DFT results

Within RPBE at r²SCAN's lattice, N on O's site next to Sr on Hf's site in HfZrO4 [Pc] (polar orthorhombic phase, Hf and Zr in alternate (001) planes, charge -1, at a 4-fold site of O, C1 symmetry) is found to have a d(N–O) at the defect of 1.531 Å.